Simulation summary

r2SCAN meta-GGA gives tetragonal Sr2Ti2Sb2OF2 (I4/mmm) an atomic volume of 19.7 Å³/atom.